Simulation summary

In$_2$(N$_2$H$_6$)F$_8$·2H$_2$O in P$\bar{1}$, no. 2 by r2SCAN+rVV10 → elastic constant (C11) 77.4 GPa, elastic constant (C12) 44.3 GPa, elastic constant (C13) 39.7 GPa, elastic constant (C22) 73.3 GPa, elastic constant (C23) 56.6 GPa, elastic constant (C33) 120 GPa